crystal; space group; case; method; result
Co3GeSi2; Cmmm, #65; (010) in-plane biaxial strain of -2%; PBEsol; magnetic moment 0.2 μB/atom
ordered Zr0.5Ti0.5O2; Pmn21, #31; strained +2.25% in shear between [100] and [010]; r2SCAN; "elastic strain energy 0.590 meV atom⁻¹; τ 0.443 GPa"
Pb3Ge13; P3m1, #156; 4 GPa; PBE; calculated Eg 0.0 eV
TaNbO5; P21/m; at 16 GPa; PBE; calculated direct band gap 2.756 eV